First-principles data

Q: What does r2SCAN meta-GGA give for V_O in TiN(001)/m-ZrO2(010)/TiN(001) with 5.5 additional O/nm² (in m-ZrO2, 9.3 Å from the outermost atomic plane of the electrode at interface 1, coordinated by 3 Zr, 9.2×10¹³ cm⁻²) (remark: one site in one model; another charge is nearly as low)?
A: The charge state at the electrode's Fermi level is 2 e, the number of Bader electrons that the electrode gains from the defect is 0.73 and the shortest distance across the vacancy, Zr-Zr is 3.66 Å.

Task: estimate the HSE06 hybrid DFT result for an O vacancy in an W(110)-electrode stack of amorphous HfO2 holding 6.2 more O per nm² (amorphous HfO2 region, 9.6 Å away from the last atomic plane of the electrode at interface 1, bonded to 3×Hf, 8.8×10¹³ cm⁻²) (remark: one site in one model; only metastable here).
Answer: charge state at the electrode's Fermi level 0.00 e, number of Bader electrons that the electrode gains from the defect -0.01 and shortest distance across the vacancy, Hf-Hf 3.44 Å

Q: What does HSE06 hybrid DFT give for N on O's site in a stack of amorphous HfO2 between Ti3AlC(001) electrodes (8.8 Å from the electrode's outer plane at interface 1, in the amorphous HfO2, at a site bonded to 3 Hf, 7.2×10¹³ per cm²) (remark: one site in one model; run without spin)?
A: The charge state at the electrode's Fermi level is -1 e, the number of Bader electrons that the electrode gains from the defect is -0.16, the length of the N atom's shortest bond, to Hf is 2.13 Å and the Bader charge of the N atom is -1.81 e.

Q: What does HSE06 hybrid DFT give for an O vacancy in an Mo(110)/monoclinic HfO2(010)/Mo(110) stack with 5.6 more O per nm² (in m-HfO2, 7.3 Å from the outermost atomic plane of the electrode at interface 1, coordinated by 3 Hf, 9.4×10¹³ cm⁻²) (remark: one site in one model; another charge is nearly as low)?
A: The charge state at the electrode's Fermi level is 1 e, the number of Bader electrons that the electrode gains from the defect is 0.39 and the shortest distance across the vacancy, Hf-Hf is 3.43 Å.

Q: What does HSE06 hybrid DFT give for N substituting for O in a stack of amorphous Al2O3 sandwiched between Mo(110) electrodes, with 6.2 nm⁻² of excess O (amorphous Al2O3 region, 5.2 Å away from the last atomic plane of the electrode at interface 1, bonded to 3×Al, 8.9×10¹³ cm⁻²) (remark: one site in one model)?
A: The charge state at the electrode's Fermi level is -1 e, the number of Bader electrons that the electrode gains from the defect is -0.46, the length of the N atom's shortest bond, to Al is 1.85 Å and the Bader charge of the N atom is -2.40 e.

Q: What does LAK give for F on O's site in a stack of orthorhombic Hf0.5Zr0.5O2 between W(001) electrodes with 6.0 more O per nm² (interface 2, 8.9 Å between the site and the outermost electrode plane, in o-phase Hf0.5Zr0.5O2, nearest neighbours 2 Hf and 1 Zr, 7.5·10¹³ cm⁻²) (remark: one site in one model)?
A: The charge state at the electrode's Fermi level is 1 e, the number of Bader electrons that the electrode gains from the defect is 0.40 and the Bader charge of the F atom is -0.83 e.

Q: What does HSE06 hybrid DFT give for interstitial hydrogen in a monoclinic HfO2(010) stack between TiN(001) electrodes, enriched by 7.5 O per nm² (inside the monoclinic HfO2 film, 10.9 Å off the outer plane of electrode atoms at interface no. 1, 9.4×10¹³ defects per square centimeter) (remark: one site in one model)?
A: The charge state at the electrode's Fermi level is 1 e, the number of Bader electrons that the electrode gains from the defect is 0.37, the length of the H atom's shortest bond, to O is 0.970 Å and the Bader charge of the H atom is 0.60 e.

Task: estimate the LAK result for substitutional F at the O site in an amorphous SiO2 stack between TiN(001) electrodes with 1.7 extra O/nm² (amorphous SiO2 region, 9.0 Å away from the last atomic plane of the electrode at interface 1, bonded to 2×Si, 8.6×10¹³ cm⁻²) (remark: one site in one model; the defect moves or rebonds away from this site).
Answer: charge state at the electrode's Fermi level 0.00 e, number of Bader electrons that the electrode gains from the defect 0.01 and Bader charge of the F atom -0.88 e

Q: What does r2SCAN meta-GGA give for La_Si in an amorphous-SiO2 stack between Ru(0001) electrodes carrying 1.1×10¹⁴ additional O per cm² (amorphous SiO2 region, 9.6 Å away from the last atomic plane of the electrode at interface 1, bonded to 4×O, 10.5×10¹³ cm⁻²) (remark: one site in one model)?
A: The charge state at the electrode's Fermi level is -1 e, the number of Bader electrons that the electrode gains from the defect is -0.54, the Bader charge of the La atom is 2.16 e and the length of the La atom's shortest bond, to O is 2.16 Å.

Q: What does r2SCAN meta-GGA give for F-for-O substitution in the amorphous HfO2 layer of an Ru(0001)-electrode stack (amorphous HfO2 region, 9.1 Å away from the last atomic plane of the electrode at interface 1, bonded to 3×Hf, 10.5×10¹³ cm⁻²) (remark: one site in one model)?
A: The charge state at the electrode's Fermi level is 1 e, the number of Bader electrons that the electrode gains from the defect is 0.36, the Bader charge of the F atom is -0.80 e and the length of the F atom's shortest bond, to Hf is 2.09 Å.

Q: What does r2SCAN meta-GGA give for N on O's site in a stack of amorphous HfO2 between TaN(001) electrodes with 4.8 more O per nm² (9.0 Å from the electrode's outer plane at interface 1, in the amorphous HfO2, at a site bonded to 3 Hf, 8.0×10¹³ per cm²) (remark: one site in one model)?
A: The charge state at the electrode's Fermi level is -1 e, the number of Bader electrons that the electrode gains from the defect is -0.43, the Bader charge of the N atom is -1.70 e and the length of the N atom's shortest bond, to Hf is 2 Å.

Task: estimate the HSE06 hybrid DFT result for interstitial H in an W(110)-electroded amorphous Al2O3 stack with an areal O excess of 6.2 nm⁻² (8.6 Å from the electrode surface plane at interface 1, inside amorphous Al2O3, 8.8×10¹³ cm⁻²) (remark: one site in one model).
Answer: charge state at the electrode's Fermi level -1 e, number of Bader electrons that the electrode gains from the defect -0.47, length of the H atom's shortest bond, to Al 1.6 Å and Bader charge of the H atom -0.75 e

Task: estimate the LAK result for oxygen vacancy in Pt(111)/a-HfO2/Pt(111) stack (amorphous HfO2 region, 7.9 Å away from the last atomic plane of the electrode at interface 2, bonded to 3×Hf, 9.9×10¹³ cm⁻²) (remark: one site in one model; run without spin).
Answer: charge state at the electrode's Fermi level 2 e and number of Bader electrons that the electrode gains from the defect 0.92

Q: What does LAK give for V_O in a TiN(001)/a-Ta2O5/TiN(001) stack (amorphous Ta2O5 region, 9.0 Å away from the last atomic plane of the electrode at interface 1, bonded to 3×Ta, 8.6×10¹³ cm⁻²) (remark: one site in one model; only metastable here; the oxide holds a little charge at the Fermi level)?
A: The charge state at the electrode's Fermi level is 0.00 e.

Task: estimate the HSE06 hybrid DFT result for oxygen vacancy in TaN(001)/a-Al2O3/TaN(001) stack (+4.8 O/nm²) (amorphous Al2O3 region, 7.8 Å away from the last atomic plane of the electrode at interface 2, bonded to 3×Al, 8.0×10¹³ cm⁻²) (remark: one site in one model).
Answer: charge state at the electrode's Fermi level 0.00 e, number of Bader electrons that the electrode gains from the defect -0.02 and shortest distance across the vacancy, Al-Al 2.85 Å

Task: estimate the LAK result for oxygen vacancy in TiN(001)/a-Al2O3/TiN(001) stack (+5.2 O/nm²) (amorphous Al2O3 region, 7.6 Å away from the last atomic plane of the electrode at interface 1, bonded to 3×Al, 8.6×10¹³ cm⁻²) (remark: one site in one model; includes another atom's leaving its site).
Answer: charge state at the electrode's Fermi level 2 e and number of Bader electrons that the electrode gains from the defect 0.81